[r2SCAN+SOC] CaLa2S2F4 (I4/mmm): valence spin splitting = 0.00 meV, valence spin splitting coefficient α = 0.00 eV Å, conduction spin splitting = 0.00 meV, conduction spin splitting coefficient α = 0.00 eV Å